InGa4AlAs5N (P3) by SCAN+rVV10 (remark: doubtful: it includes the strain energy of another functional's geometry) → mixing energy relative to InGa4AlN6 and InGa4AlAs6 in the P3 structure 87.78 meV/atom